DFT results

Q: What does SevenNet-0 (machine-learned potential) give for ZnCdCu2F8 [I422]?
A: The V/N is 12 Å3/atom.